transition-state theory on optB88-vdW//r2SCAN+rVV10 (no better than guessing on published processes) predicts that the initial uptake of HfCl4 after the inhibitor 3-hexyne (100 Pa; a full layer wherever it stays) on TiSi2(001) (C54, bare) vs. SiO2 (amorphous, 4.1 OH/nm²) (precursor supplied at 10 Pa) (remark: r2SCAN+rVV10 missed its lab check on sticking probabilities; first steps on ideal surfaces, not a film's selectivity; one patch of a glass that a learned potential made; the limits are for a further step that takes 1 s or no time; the slab has a lower form; this approach missed its lab check on selectivity; uptake on TiSi2(001) is rough) has a lower limit of log10 of the uptake rate on TiSi2(001) over that on SiO2 (150 °C) of -26.8, a lower limit of log10 of the uptake rate on TiSi2(001) over that on SiO2 (250 °C) of -25.1, a lower limit of log10 of the uptake rate on TiSi2(001) over that on SiO2 (350 °C) of -23.8, a upper limit of log10 of the uptake rate on TiSi2(001) over that on SiO2 (150 °C) of -15.7, a upper limit of log10 of the uptake rate on TiSi2(001) over that on SiO2 (250 °C) of -13.6 and a upper limit of log10 of the uptake rate on TiSi2(001) over that on SiO2 (350 °C) of -12.0.